At the r²SCAN on HSE06 geometries level, a substitutional Ag impurity paired with an interstitial H atom in diamond cubic silicon (charge -1, spin 1/2, about Cs symmetry, nucleus: Si with 3 Si at 2.32 to 2.36 Å and 1 Ag at 2.46 Å, with the most spin, mean of 2 alike) (remark: not fully relaxed) shows a Voronoi atomic spin population ρ of 0.202 electrons.

At the r²SCAN on HSE06 geometries level, Si-site C paired with a Si vacancy in zinc-blende Si0.5Ge0.5 (an ordered alloy, charge +1, spin 1/2, about Cs symmetry, nucleus: Ge with 1 C at 2.08 Å and 3 Si at 2.44 Å, 3.41 Å from the atom with the most spin) (remark: sensitive to the k-mesh) shows a Voronoi atomic spin population ρ of 0.019 electrons.